Computed values

## gaseous Cr(CO)4(PF3), name: tetracarbonyl(trifluorophosphine)chromium
ωB97M-V//ωB97X-D3(BJ) results
Cr 3d share of the extra electron's orbital in the relaxed anion: 36 %
C 2p share of the extra electron's orbital in the relaxed anion: 36 %
O 2p share of the extra electron's orbital in the relaxed anion: 17 %
Cr 4s share of the extra electron's orbital in the relaxed anion: 4 %
share of the extra electron's orbital in the relaxed anion that lies outside the free atoms' occupied shells: 5 %
root-mean-square radius of the extra electron's orbital in the relaxed anion: 1.9 Å